Crystal & Space group & Method & Result \\
\hline
strontium oxide chloride (Sr4OCl6) & P63mc & r2SCAN+rVV10 & average QTAIM atomic volume of Sr 18.1 Å^3; average QTAIM atomic volume of O 16.2 Å^3; average QTAIM atomic volume of Cl 30.9 Å^3 \\
BaIr3Ge2 & P6/mmm & DFT-r2SCAN & DOS at E_F with SOC 0.30 per eV per atom \\
Sr2InRhO6 & P21/c & DFT-r2SCAN & bulk modulus 153 GPa \\
NaBi2RhO6 & R3 & r2SCAN shifted to the HSE06 gap & long-wavelength refractive index 3.29; high-frequency dielectric constant 10.9; 589 nm refractive index 1.79; Δn(λ → ∞) 0.687; Δn(589 nm) 0.016; E_onset (direct absorption, α = 1/μm) 1.17 eV \\